{"formula": "Si3H8(ads) → SiH3SiH2(ads) + SiH3(ads) on C49-TiSi2(021) (Si termination, a < c < b)", "xc": "optB88-vdW//rev-vdW-DF2", "remark": "not checked against measurements; an adsorbate has partly split", "energy change of the surface reaction, each species adsorbed on its own [eV]": -1.16}
{"formula": "loss of one H atom from adsorbed CH2CHC to the surface, forming CHCHC* and H*, on Si-terminated NiSi2(111)", "xc": "r2SCAN+rVV10//rev-vdW-DF2", "remark": "the same calculation in rev-vdW-DF2 missed its lab check", "reaction barrier measured from the adsorbed reactant [eV]": 1.65}